When Ta3MnGa2C (Fd-3m, cubic) is calculated with PBE, the largest atomic spin magnetic moment is 2.150 μ_B.